{"formula": "Li4 S6 Si1 Sn1", "sg": "P1", "xc": "r2SCAN", "formation energy [eV/atom]": -1.15}